{"compound": "GaB3N4", "space_group": "P-43m", "method": "HSE06", "energy of mixing ΔE_mix (reference states: GaN and BN, both in space group F-43m) [meV per atom]": 357.0}